Simulation summary

Task: estimate the LDA result for a 2D sheet of scandium(III) sulfide [No. 164] (1L).
Answer: IP 7.13 eV